DFT results

Compound; Symmetry; System; Theory; Result
WRh; P4/mmm; -; DFT-LDA; "density of electronic states g(E) within roughly 0.2 eV on either side of the Fermi level 0.462 states/eV per atom; Fermi velocity averaged over the Fermi surface 7.823 10⁵ m/s; polarization-averaged intraband plasma energy 7.427 eV; in-plane Drude plasma frequency 7.646 eV; Drude plasma frequency for light polarized along c 6.967 eV; product of resistivity and electron mean free path, averaged over directions 7.443 10⁻¹⁶ Ω m²"
SrPtSn2Si; I4mm; on the lattice of BaPtSn2Si; HSE; density of electronic states g(E) within roughly 0.2 eV on either side of the Fermi level 0.236 states/eV per atom
Al2InNiZn2Ti3; Amm2; -; optPBE-vdW; density of electronic states g(E) within roughly 0.2 eV on either side of the Fermi level 0.757 states/eV per atom
Ga3Ru2La; P6/mmm; -; DFT-LDA; density of electronic states g(E) within roughly 0.2 eV on either side of the Fermi level 0.813 states/eV per atom